Calculated properties

r2SCAN+U gives K3V2O6 (I4/mmm) a modulus of rigidity of 38 GPa and a tensile modulus of 97 GPa.
r²SCAN gives NaNbTe2 (R-3m) a modulus of rigidity of 20 GPa and a tensile modulus of 51 GPa.
r2SCAN+rVV10 gives HoOBr (R-3m) a modulus of rigidity of 23 GPa and a tensile modulus of 60 GPa.
r2SCAN+rVV10 gives Bi2PoTe2 (P21/m) a modulus of rigidity of 19 GPa and a tensile modulus of 47 GPa.
r²SCAN predicts that MnGaB (Cmcm) has a modulus of rigidity of 78 GPa and a tensile modulus of 192 GPa.
r²SCAN gives MnPd4B (Cmmm) a modulus of rigidity of 46 GPa and a tensile modulus of 126 GPa.
r²SCAN gives Cs2Ba2OTe2 (I4/mmm) a modulus of rigidity of 11 GPa and a tensile modulus of 27 GPa.
r²SCAN gives Re2OsC (P63mc) a modulus of rigidity of 268 GPa and a tensile modulus of 661 GPa.